DFT results

HSE06 hybrid DFT predicts that C on N's site next to S on N's site in BN (space group F-43m) (charge +1, spin 1/2, about Cs symmetry, nucleus: B with 4 N at 1.56 to 1.58 Å, 3.97 Å from the atom with the most spin) has a quadrupole coupling eQVzz/h of ¹¹B of 0.33 MHz, a field-gradient asymmetry η of 0.06, a net spin on the atom (in its Voronoi cell) of 0.013 electrons, a net s spin on the atom (in its PAW sphere) of 0.001 electrons and a net p spin on the atom (in its PAW sphere) of 0.010 electrons.